Simulation summary

Fe2Co3Ni3 (P-1) by DFT-HSE06 -> calculated energy gap 0.00 eV